Calculated properties

MgMnTeO6 (P312), at 4 GPa; DD-r2SCANH (remark: not the ground state); magnetic moment per atom: 0.3 μB/atom
Cu4La3LuSn2 (Amm2); GGA-PBEsol; density of states N(E) averaged over approximately EF ± 0.2 eV: 0.610 states/eV per atom
AlInSe6Zn3 (R3), +1.5% isotropic strain within the (0001) plane; HSE; ε⊥ (normal to the (0001) plane): -0.667 %
Ru5Si4Ta (P4/mmm); HSE; enthalpy of formation: -0.8 eV/atom
AgIn2Ni3Zr2 (P-4m2), +3% [001] uniaxial strain; PET-OMat-S (machine-learned potential); E_strain: 2.422 meV/atom; uniaxial stress (+ tensile, − compressive): 1.525 GPa
GaY4Zn3 (R-3m), +2.4% [1-100] uniaxial strain; r²SCAN; cell length a: 5.121 angstrom; lattice parameter c: 24.66 angstrom; density: 5.618 g cm⁻³; mean nearest-neighbor separation: 3.053 angstrom; minimum first-shell distance around Ga: 3.080 angstrom; maximum first-shell bond length around gallium: 3.143 angstrom
C4Si3 (C2/m), [100]–[010] shear strain: +4.5%; HSE; computed minimum vertical band gap: 2.337 eV; directional harmonic mean hole mass ⟨1/mh*⟩⁻¹: 0.446 m0; E_strain: 13.67 meV/atom; shearing stress: 9.879 GPa
BeSe4Zn3 (P-43m); GLLB-SC; CBM effective mass: 0.16 m0